Calculated properties

The reaction O-SiMe(OMe)2* + H2O → O-SiMe(OH)(OMe)* + MeOH (co-reactant's ligand exchange; following O-H* + SiMe(OMe)3 → O-SiMe(OMe)2* + MeOH; the grafted Si is bonded to one O of the surface) on α-cristobalite SiO₂(101) surface with 4.9 single silanol groups/nm² (1.63 nm² cell) was studied in HSE06-D3(BJ)//r²SCAN+rVV10 with a CCSD(T) cluster correction (remark: r2SCAN+rVV10 missed its lab check on barriers; a higher saddle may lie on the way), where its activation energy Ea measured from the adsorbed state equals 1.43 eV, its ETS relative to the separated reactants equals 0.74 eV and its transition-state energy relative to the adsorbed products equals 1.41 eV.